Simulation summary

At the transition-state theory on rev-vdW-DF2//r²SCAN+rVV10 level, the etch step (*O)3SiF + HF(g) + HF(g) → (*O)2SiF2 + *OH + HF(g) (HF breaking the Si-O back bond, with a second HF as the proton's relay) on amorphous SiO2 with 1.4 free OH per nm² (at the Si that starts bonded to F at 1.58, O at 1.63, O at 1.63 and O at 1.65 Å, whose 1.65 Å bond breaks, 1.45 nm² cell) (remark: r2SCAN+rVV10 missed its lab check on barriers; a lower adsorbed state, with the proton already passed, may exist; a lower path may exist; one patch of a glass that a learned potential made; one site of one small amorphous model; other bonds change too; the surface is metastable, as it has a lower form) shows a log10(k/s⁻¹) for barrier crossing from the adsorbed state at 25 °C of -2.9, a log10(k/s⁻¹) for barrier crossing from the adsorbed state at 250 °C of 3.6 and a log10(k/s⁻¹) for barrier crossing from the adsorbed state at 600 °C of 7.1.

According to transition-state theory on RPBE//r²SCAN+rVV10, the reaction H* + H* → H2(g) (recombinative desorption) at the two atoms of one dimer (Si-H and Ge-H) on otherwise chlorine-terminated Si(001) 2x1 surface (2.36 nm² supercell) (remark: r2SCAN+rVV10 missed its lab check on barriers; a higher saddle may lie on the way; other bonds change too; the surface rearranged as it relaxed) has a log10(k/s⁻¹) at 400 °C of -1.4, a log10(k/s⁻¹) at 600 °C of 2.0, a log10(k/s⁻¹) at 800 °C of 4.2 and a log10(k/s⁻¹) at 1000 °C of 5.7.

At the transition-state theory on RPBE//r²SCAN+rVV10 level, the reaction Ge2H5* → GeH2* + GeH3* (decomposition of an adsorbed fragment; the group's GeH3 moves to a surface Si atom that is bonded to its site, and its Ge atom bonds to a surface Si atom that is bonded to its site) at neighbouring atoms of two dimers in one row (Si-Ge2H5 and Si-H) on otherwise clean Si(001)-2×1 (2.36 nm² cell) (remark: r2SCAN+rVV10 missed its lab check on barriers; a state with two lone dangling bonds may have a lower, spin-polarized form) shows a log10(k/s⁻¹) at 400 °C of 8.9, a log10(k/s⁻¹) at 600 °C of 9.7, a log10(k/s⁻¹) at 800 °C of 10.2 and a log10(k/s⁻¹) at 1000 °C of 10.6.

At the transition-state theory on ωB97M-V//r²SCAN+rVV10 level, the reaction NH3(g) → NH2* + H* (dissociative adsorption; NH2 goes to the Ga atom and H to the N atom) at two bonded surface atoms (bare Ga and bare N) on clean GaN(10-10) with its in-plane lattice constants changed by −3.0% (1.24 nm² supercell) (remark: r2SCAN+rVV10 missed its lab check on barriers) shows a log10(k/s⁻¹) from the adsorbed state at 700 °C of 8.7, a log10(k/s⁻¹) from the adsorbed state at 900 °C of 9.5 and a log10(k/s⁻¹) from the adsorbed state at 1100 °C of 10.1.

At the transition-state theory on RPBE//r²SCAN+rVV10 level, the etch step (*N)3Si(NH2) + HF(g) + H2O(g) → (*N)2SiF(NH2) + *NH + H2O(g) (HF breaking the Si-N back bond, with H2O as the proton's relay) on amorphous Si3N4 slab bearing 4.3 NH2 and 4.3 NH per square nanometer of surface (Si site, reactant r(Si-N) = 1.72, 1.75, 1.77, 1.77 Å, rupture of the 1.77 Å bond, A_cell = 1.16 nm²) (remark: r2SCAN+rVV10 missed its lab check on barriers; a lower path may exist; its edge-sharing tetrahedra may be unusually reactive; one patch of a glass that a learned potential made; one site of one small amorphous model; the surface is metastable, as it has a lower form) shows a log10(k/s⁻¹) for barrier crossing from the adsorbed state at 25 °C of -17.5, a log10(k/s⁻¹) for barrier crossing from the adsorbed state at 250 °C of -4.2 and a log10(k/s⁻¹) for barrier crossing from the adsorbed state at 600 °C of 2.9.

According to transition-state theory on rev-vdW-DF2//r²SCAN+rVV10, the reaction Ge-H* + MoO2Cl2 → Ge-Cl* + MoHO2Cl (ligand's swap with surface hydrogen) on H-terminated Ge(100)-(2×1) with one H per dimer atom (1.28 nm² supercell) (remark: not checked against measurements; the products lie above the transition state) has a log10(k/s⁻¹) from the adsorbed state at 300 °C of 5.7 and a log10(k/s⁻¹) from the adsorbed state at 400 °C of 6.7.

According to transition-state theory on rev-vdW-DF2//r²SCAN+rVV10, the etch step *RuO + *O → RuO2(g) (the Ru is an adatom, and takes O from the terrace) on Ru(0001) with 1.0 O per nm² on its terrace (1.01 nm² cell) (remark: not checked against measurements; a higher saddle may lie on the way; a structure isn't fully relaxed; its electronic state is in doubt; the products lie above the transition state; the saddle may be that of another motion) has a log10(k/s⁻¹) for barrier crossing at 25 °C of 5.6, a log10(k/s⁻¹) for barrier crossing at 250 °C of 9.2 and a log10(k/s⁻¹) for barrier crossing at 600 °C of 11.1.

At the transition-state theory on r²SCAN+rVV10 level, the etch step (*C)2SiF2 + HF(g) + H2O(g) → (*C)SiF3 + *CH + H2O(g) (HF breaking the Si-C back bond, with H2O as the proton's relay; once the site has reacted with 1 HF) on 4H-SiC(0001), with one H on each top Si atom (0.98 nm² cell) (remark: this method missed its lab check on barriers; on the hexagonally stacked one of this polytype's two terraces) shows a log10(k/s⁻¹) for barrier crossing from the adsorbed state at 25 °C of -27.1, a log10(k/s⁻¹) for barrier crossing from the adsorbed state at 250 °C of -11.2 and a log10(k/s⁻¹) for barrier crossing from the adsorbed state at 600 °C of -2.8.